DFT results

At the HISS level, a Si monovacancy next to a Mg atom occupying a Si lattice site in 4H-CSi (Si_h–Si_k site pair, M(q = -2) = 2 μ_B, M(q = -3) = 3 μ_B) (remark: the same atoms are lower as another defect; the spin is unsure; may be a broken-symmetry spin state; the pair isn't bound at some charges) shows a mass-weighted displacement ΔQ between charge states -2 and -3 of 0.74 amu^½ Å and a max. atomic displacement, -2/-3 of 0.08 Å.

At the DD-r²SCAN level, F on O's site in alpha-quartz GeO2 (P3121) (net spin 0 μB at charge +1 and 1 μB at charge 0) (remark: one charge is never the lowest (negative U)) shows a mass-weighted displacement ΔQ between charge states +1 and 0 of 6.70 amu^½ Å and a max. atomic displacement, +1/0 of 0.79 Å.

At the HSE06 level, interstitial Ge near the interface of HfO2/SiO2 on Si0.75Ge0.25(001) strained to Si (7.0 Å into the Si0.75Ge0.25 from interface 4, the lower (001) face of Si0.75Ge0.25 against SiO2, bonded to 2 Ge + 4 Si at charge +2, bonded to 3 Si at charge -2) (remark: one site in one model; this method missed its lab check; includes rebonding) shows a mass-weighted displacement ΔQ between charge states +2 and 0 of 37.3 amu^½ Å.

At the r2SCAN level, a C atom occupying an O lattice site in hexagonal La2O3 (net magnetization 0 μB (q = +6), 1 μB (q = +5), metastable geometry for q = +5) (remark: it has rearranged away from the named sites; one charge is never the lowest (negative U); an unsure charge correction) shows a mass-weighted displacement ΔQ between charge states +6 and +5 of 6.26 amu^½ Å and a max. atomic displacement, +6/+5 of 0.67 Å.

At the DD-r²SCAN level, H in an interstitial position next to a Sn atom occupying a Hf lattice site in baddeleyite-type HfO2 (net magnetization 1 μB (q = 0), 0 μB (q = -1), metastable geometry for q = 0) (remark: one charge is never the lowest (negative U); it has rearranged away from the named sites) shows a mass-weighted displacement ΔQ between charge states 0 and -1 of 3.62 amu^½ Å and a max. atomic displacement, 0/-1 of 0.62 Å.

According to HSE06, a Cu atom occupying a Si lattice site in zinc-blende Si0.5Ge0.5 (ordered alloy, total magnetic moment 1 μB for q = 0 and 0 μB for q = -1) (remark: the spin is unsure) has a mass-weighted displacement ΔQ between charge states 0 and -1 of 3.81 amu^½ Å and a max. atomic displacement, 0/-1 of 0.17 Å.

According to HISS, B in an interstitial position in α-quartz O2Si (net magnetization 1 μB (q = 0), 0 μB (q = -1), metastable geometry for q = -1) (remark: one charge is never the lowest (negative U)) has a mass-weighted displacement ΔQ between charge states 0 and -1 of 7.29 amu^½ Å and a max. atomic displacement, 0/-1 of 0.78 Å.

According to HSE06, near-interface W_Si in the SiO2/Si3N4 system (at a depth of 1.2 Å in amorphous SiO2 from interface 2, with 1 N and 3 O nearest neighbors) (remark: one site in one model; includes a wider rearrangement of the stack; not converged with the cell's size; this method missed its lab check; includes rebonding) has a mass-weighted displacement ΔQ between charge states 0 and -2 of 17.0 amu^½ Å.